Simulation summary

PET-OMat-S (machine-learned potential) gives C2CuSbTi4 (space group P-6m2, hexagonal) an E_f of -0.57 eV/atom.

rVV10 predicts that B3CMo6 (space group Amm2, orthorhombic) has a DOS within ~0.2 eV of E_F of 0.541 states/eV per atom.